Compound, Space group, System, Functional, Result, experimental value
As1 Ga6 Sb5, "Pmm2, orthorhombic", "substitutional zinc impurity at the gallium site (site 1 of 4), 1 in 12", PBEsol, substitution energy 0.4 eV, -
Hg1 S1(101̄0) surface, "P6₃mc, hexagonal", 7.2 Å film, PBE, calculated band gap 0.4 eV, "bulk Hg1 S1 (red Hg1 S1, P3121): band gap 2.1 eV"
Co1 Cu1(112̄0) surface, "P6̄m2, hexagonal", 6.1 Å film, PBE, work function 3.9 eV, -
Br1 Cl4 Cs2 I1 Ti1(100) surface, "I4mm, tetragonal", 11.1 Å film, r2SCAN, electron affinity 4.8 eV, -